Computed values

- Mo [Im-3m], cleavage through a sheet of Bi on Mo sites in the (100) plane, 2.52 Bi per nm² or 1 per 4 primitive cells of the plane, neutral cell, cut between atomic planes 1.58 Å apart: r2SCAN (remark: r2SCAN probably overstates the clean faces' magnetism) unrelaxed separation energy at an opening displacement of 0.25 Å 0.374 J m-2, unrelaxed separation energy at an opening displacement of 0.45 Å 0.956 J m-2, unrelaxed separation energy at an opening displacement of 0.65 Å 1.623 J m-2, unrelaxed separation energy at an opening displacement of 0.9 Å 2.443 J m-2, unrelaxed separation energy at an opening displacement of 1.4 Å 3.803 J m-2, unrelaxed separation energy at an opening displacement of 2.2 Å 5.042 J m-2